When scandium-site titanium (next to 1 Co, 4 Rh, 6 Sc and 3 Zn) in rhombohedral Sc$_{4}$Rh$_{2}$CoZn (R$\bar{3}$m) (on 1 of 16 sublattice sites) is calculated with HSE06, the density of states within about 0.4 eV of the Fermi level is 0.378 states/eV per atom. We ran HSE06 on cubic K₂HfNbO₆ (Fm3̄m) and found that its density of states within about 0.4 eV of the Fermi level is 0.393 states/eV per atom. When arsenic-site tin in rhombohedral CuGeAsTe (R3m) (on 1 of 7 sublattice sites) is calculated with HSE06, the density of states within about 0.4 eV of the Fermi level is 0.180 states/eV per atom. When a neutral tin-on-calcium antisite in tetragonal Ca$_{2}$Zn$_{3}$Ga$_{4}$Sn (P$\bar{4}$m2) (periodic cell with 30 atoms) is calculated with EV93, the density of states within about 0.4 eV of the Fermi level is 0.260 states/eV per atom. When monoclinic Ti$_{10}$AuSb$_{5}$ (C2) is calculated with HSE06, the density of states within about 0.4 eV of the Fermi level is 0.537 states/eV per atom. When monoclinic La$_{2}$Te$_{5}$ (P2$_{1}$/m) is calculated with HSE06+D3(BJ), the density of states within about 0.4 eV of the Fermi level is 0.180 states/eV per atom. When a neutral O interstitial in AuAg14Bi (Amm2) (32-atom cell) is calculated with r2SCAN, the density of states within about 0.4 eV of the Fermi level is 0.275 states/eV per atom. We ran LDA on phosphorus-site sulfur in monoclinic W$_{3}$P (C2) (on 1 of 8 sublattice sites) and found that its density of states within about 0.4 eV of the Fermi level is 0.611 states/eV per atom. When tetragonal yttrium tetraboride (P4/mbm) is calculated with r²SCAN+SOC, the density of states within about 0.4 eV of the Fermi level is 0.111 states/eV per atom. We ran r²SCAN+SOC on a neutral palladium vacancy in orthorhombic PtPdSi (Pnma) (periodic cell with 24 atoms) and found that its density of states within about 0.4 eV of the Fermi level is 0.216 states/eV per atom. When phosphorus-site germanium (site 3 of 3) in monoclinic In$_{6}$N$_{2}$P$_{3}$Sb (Pm) (on 1 of 6 sublattice sites) is calculated with LDA, the density of states within about 0.4 eV of the Fermi level is 0.172 states/eV per atom. We ran HSE12s on a neutral aluminum vacancy (14-fold site) in tetragonal Rh$_{2}$NiAl$_{3}$ (P4/mmm) (periodic cell with 24 atoms) and found that its density of states within about 0.4 eV of the Fermi level is 0.221 states/eV per atom. We ran r²SCAN+rVV10 on cubic TiMnCo$_{4}$ (F$\bar{4}$3m) (remark: doubtful) and found that its density of states within about 0.4 eV of the Fermi level is 0.881 states/eV per atom, its spin polarisation near the Fermi level is -52.13 % and its largest spin moment on one atom is 3.755 μB. When tetragonal BaPd$_{2}$Ag$_{4}$ (I4/mmm) is calculated with PBEsol, the density of states within about 0.4 eV of the Fermi level is 0.354 states/eV per atom. When rhombohedral Pd$_{3}$AuBi$_{2}$Sb$_{6}$ (R$\bar{3}$) is calculated with HSE06, the density of states within about 0.4 eV of the Fermi level is 0.325 states/eV per atom. We ran HSE06 on strontium-site barium (11-fold site) in tetragonal Sr$_{3}$Sn$_{4}$Sb (I4/mcm) (on 1 of 12 sublattice sites) and found that its density of states within about 0.4 eV of the Fermi level is 0.424 states/eV per atom. We ran SG4 on trigonal TiTa$_{2}$Ru$_{6}$Al$_{3}$ (P$\bar{3}$m1) and found that its density of states within about 0.4 eV of the Fermi level is 0.495 states/eV per atom. We ran r2SCAN on Zr substituting for Sc in ScCu2O4 (C2/c) (1 in 4) (remark: doubtful: the cells may differ in a second way, such as a distortion that only some of them made, so their differences needn't come from the stated change) and found that its density of states within about 0.4 eV of the Fermi level is 0.235 states/eV per atom. When orthorhombic ReFeP (Pnma) is calculated with LDA, the density of states within about 0.4 eV of the Fermi level is 0.564 states/eV per atom. When a neutral rhodium vacancy in rhombohedral BaRhPt$_{2}$Ga$_{4}$ (R$\bar{3}$m) (periodic cell with 32 atoms) is calculated with r2SCAN, the density of states within about 0.4 eV of the Fermi level is 0.381 states/eV per atom. When monoclinic Au$_{4}$SiSb$_{11}$Se$_{12}$ (Cm) is calculated with BEEF-vdW, the density of states within about 0.4 eV of the Fermi level is 0.338 states/eV per atom. We ran LDA on indium-site rhenium in D022 Pd$_{3}$In (on 1 of 8 sublattice sites) and found that its density of states within about 0.4 eV of the Fermi level is 0.607 states/eV per atom. When a neutral carbon interstitial in trigonal LaAuAs (P3m1) (periodic cell with 27 atoms) is calculated with r2SCAN, the density of states within about 0.4 eV of the Fermi level is 0.406 states/eV per atom. When boron-site chlorine in hexagonal Pt$_{2}$B (P6$_{3}$/mmc) (on 1 of 8 sublattice sites) is calculated with optB86b-vdW, the density of states within about 0.4 eV of the Fermi level is 0.445 states/eV per atom. When Hf3Ir2Au3 (P-62m) is calculated with LDA (remark: doubtful), the density of states within about 0.4 eV of the Fermi level is 0.509 states/eV per atom. We ran rev-vdW-DF2 on a neutral hafnium-on-titanium antisite in trigonal HfTi$_{2}$MoN$_{4}$ (P$\bar{3}$m1) (periodic cell with 32 atoms) and found that its density of states within about 0.4 eV of the Fermi level is 0.469 states/eV per atom. We ran PBEsol on tetragonal Ti$_{2}$Ag$_{3}$AuGa$_{2}$ (P4mm) and found that its density of states within about 0.4 eV of the Fermi level is 0.676 states/eV per atom, its spin polarisation near the Fermi level is -0.85 %, its largest spin moment on one atom is 0.702 μB and its energy of mixing from TiAu2Ga and TiAg2Ga in the P4/mmm structure is -7.489 meV/atom. We ran TM on a neutral yttrium vacancy in tetragonal MgY$_{2}$ScC (P4/mmm) (periodic cell with 30 atoms) and found that its density of states within about 0.4 eV of the Fermi level is 0.939 states/eV per atom. We ran WC on orthorhombic Ti$_{3}$FeN (Cmcm) and found that its density of states within about 0.4 eV of the Fermi level is 0.761 states/eV per atom. We ran LDA on orthorhombic BaCu$_{2}$InSe$_{2}$S$_{2}$ (Fmm2) and found that its density of states within about 0.4 eV of the Fermi level is 0.350 states/eV per atom. When oxygen-site phosphorus (site 8 of 8) in orthorhombic HfNbTi$_{2}$O$_{8}$ (Pmm2) (on 1 of 16 sublattice sites) is calculated with HSE06, the density of states within about 0.4 eV of the Fermi level is 0.131 states/eV per atom. When tetragonal Pd$_{3}$PtAu$_{2}$Zn$_{2}$ (I4mm) is calculated with SG4, the density of states within about 0.4 eV of the Fermi level is 0.338 states/eV per atom.